First-principles data

## GaC4N2H4Cl3 (C2/c)
r²SCAN+rVV10 results
shear modulus G: 7.5 GPa
Young's modulus (Y): 19.6 GPa
lateral contraction ratio ν: 0.30
mass per unit volume: 2.18 g/cm3
hydrostatic bulk modulus: 14.3 GPa
universal elastic anisotropy (AU): 7.8

## hexagonal Sc₃RuRh₂Al₃ (P6̄2m)
r²SCAN results
shear modulus G: 29.0 GPa
Young's modulus (Y): 80.8 GPa
lateral contraction ratio ν: 0.39
mass per unit volume: 5.77 g/cm3
hydrostatic bulk modulus: 120 GPa
universal elastic anisotropy (AU): 2.8